DFT results

- aqueous conversion of [RuO(NH3)(H2O)4]²⁺ (octahedral, triplet) to [Ru(NH3)(OH)2(H2O)3]²⁺ (octahedral, singlet), water in the balanced reaction taken as liquid: ωB97M-V/SMD//B3LYP-D4 with no outer waters (remark: not checked against measurements) standard Gibbs energy change at 25 °C 27.1 kJ/mol
- the aqueous conversion of [VOCl2(H2O)3]⁺ (distorted octahedral, singlet) to [VOCl2(H2O)2]⁺ (square pyramidal, singlet), balanced by liquid water: PBE0-D3(BJ)/SMD//B3LYP-D4 with no outer waters (remark: not checked against measurements) standard Gibbs energy change at 25 °C 13.4 kJ/mol
- aqueous conversion of [FeCl4]⁻ (tetrahedral, sextet) to [FeCl4(H2O)]⁻ (trigonal bipyramidal, sextet), water in the balanced reaction taken as liquid: r2SCAN-D4/SMD//B3LYP-D4 with no outer waters (remark: not checked against measurements) standard Gibbs energy change at 25 °C 27.8 kJ/mol
- aqueous conversion of [Cd(OH)(H2O)5]⁺ (octahedral, singlet) to [Cd(OH)(H2O)3]⁺ (tetrahedral, singlet), water in the balanced reaction taken as liquid: LC-ωPBE-D3(BJ)/SMD//B3LYP-D4 with no outer waters (remark: not checked against measurements) standard Gibbs energy change at 25 °C 1.0 kJ/mol
- aqueous conversion of [Zn(C3H4N2)2(H2O)4]²⁺ (octahedral, singlet, ligand bound by 2 ring N, protonated at ring N ×2) to [Zn(C3H4N2)2(H2O)3]²⁺ (trigonal bipyramidal, singlet, ligand bound by 2 ring N, protonated at ring N ×2), balanced by liquid water; ligand, in any protonation state: imidazole: r2SCAN-D4/SMD//B3LYP-D4 with no outer waters (remark: not checked against measurements) standard Gibbs energy change at 25 °C -3.1 kJ/mol
- aqueous conversion of [Ca(OH)(H2O)6]⁺ (capped trigonal prismatic, singlet) to [Ca(OH)(H2O)5]⁺ (octahedral, singlet), water in the balanced reaction taken as liquid: LC-ωPBE-D3(BJ)/SMD//B3LYP-D4 with no outer waters (remark: not checked against measurements) standard Gibbs energy change at 25 °C -8.2 kJ/mol
- the aqueous conversion of [Fe(CH3N5)(OH)2(H2O)3]⁺ (distorted octahedral, sextet, ligand bound by 1 ring N, protonated at ring N) to [Fe(CH3N5)(OH)2(H2O)2]⁺ (square pyramidal, sextet, ligand bound by 1 ring N, protonated at ring N), balanced by liquid water; ligand, in any protonation state: 5-aminotetrazolate: LC-ωPBE-D3(BJ)/SMD//B3LYP-D4 with no outer waters (remark: not checked against measurements) standard Gibbs energy change at 25 °C 3.4 kJ/mol
- aqueous conversion of [Zn(C6H5O7)(H2O)3]⁻ (octahedral, singlet, ligand bound by 1 alcohol OH and 2 carboxyl O, protonated at coordinated alcohol O) to [Zn(C6H5O7)(H2O)2]⁻ (trigonal bipyramidal, singlet, ligand bound by 1 alcohol OH and 2 carboxyl O, protonated at coordinated alcohol O), balanced by liquid water; ligand, in any protonation state: citrate: ωB97M-V/SMD//B3LYP-D4 with no outer waters (remark: not checked against measurements) standard Gibbs energy change at 25 °C 7.3 kJ/mol
- aqueous conversion of [VOF3(H2O)2] (distorted octahedral, singlet) to [VOF3(H2O)] (square pyramidal, singlet), water in the balanced reaction taken as liquid: LC-ωPBE-D3(BJ)/SMD//B3LYP-D4 with no outer waters (remark: not checked against measurements) standard Gibbs energy change at 25 °C -3.5 kJ/mol
- aqueous conversion of [Ti(C7H4O3)(OH)2(H2O)2] (distorted octahedral, singlet, ligand bound by 1 carboxyl O and 1 phenolic O) to [Ti(C7H4O3)(OH)2(H2O)] (trigonal bipyramidal, singlet, ligand bound by 1 carboxyl O and 1 phenolic O), balanced by liquid water; ligand, in any protonation state: salicylate: PBE0-D3(BJ)/SMD//B3LYP-D4 with no outer waters (remark: not checked against measurements) standard Gibbs energy change at 25 °C -3.0 kJ/mol
- aqueous conversion of [Pb(C2H7NO)(H2O)4]²⁺ (distorted pentagonal pyramidal, singlet, ligand bound by 1 alcohol OH and 1 amine N, protonated at coordinated alcohol O) to [Pb(C2H7NO)(H2O)2]²⁺ (seesaw, singlet, ligand bound by 1 alcohol OH and 1 amine N, protonated at coordinated alcohol O), balanced by liquid water; ligand, in any protonation state: ethanolamine: ωB97M-V/SMD//B3LYP-D4 with no outer waters (remark: not checked against measurements) standard Gibbs energy change at 25 °C -7.5 kJ/mol
- aqueous conversion of [Bi(NH3)6(H2O)]³⁺ (capped octahedral, singlet) to [Bi(NH3)6]³⁺ (octahedral, singlet), water in the balanced reaction taken as liquid: LC-ωPBE-D3(BJ)/SMD//B3LYP-D4 with no outer waters (remark: not checked against measurements) standard Gibbs energy change at 25 °C -3.4 kJ/mol
- aqueous conversion of [Cd(C2H4NO2)(H2O)4]⁺ (octahedral, singlet, ligand bound by 1 amine N and 1 carboxyl O) to [Cd(C2H4NO2)(H2O)5]⁺ (octahedral, singlet, ligand bound by 1 amine N), balanced by liquid water; ligand, in any protonation state: glycinate: ωB97M-V/SMD//B3LYP-D4 with no outer waters (remark: not checked against measurements) standard Gibbs energy change at 25 °C 29.8 kJ/mol
- the aqueous conversion of [Si(C6H6O7)(OH)2(H2O)] (trigonal bipyramidal, singlet, ligand bound by 1 alcohol O and 1 carboxyl O, protonated at carboxyl O ×2) to [Si(C6H7O7)(OH)3] (tetrahedral, singlet, ligand bound by 1 alcohol O, protonated at carboxyl O ×3), balanced by liquid water; ligand, in any protonation state: citrate: PBE0-D3(BJ)/SMD//B3LYP-D4 with no outer waters (remark: not checked against measurements) standard Gibbs energy change at 25 °C 5.2 kJ/mol
- aqueous conversion of [MoO2(C2H4NO2)(OH)(H2O)] (distorted octahedral, singlet, ligand bound by 1 O on N and 1 carbonyl O, protonated at amide N) to [MoO2(C2H4NO2)(OH)] (square pyramidal, singlet, ligand bound by 1 O on N and 1 carbonyl O, protonated at amide N), balanced by liquid water; ligand, in any protonation state: acetohydroxamate: PBE0-D3(BJ)/SMD//B3LYP-D4 with no outer waters (remark: not checked against measurements) standard Gibbs energy change at 25 °C -4.1 kJ/mol
- aqueous conversion of [Pb(HO2)(H2O)4]⁺ (roughly square pyramidal, singlet, ligand bound by 1 O, protonated at O) to [Pb(HO2)(H2O)2]⁺ (trigonal pyramidal, singlet, ligand bound by 1 O, protonated at O), balanced by liquid water; ligand, in any protonation state: peroxide: r2SCAN-D4/SMD//B3LYP-D4 with no outer waters (remark: not checked against measurements) standard Gibbs energy change at 25 °C -6.0 kJ/mol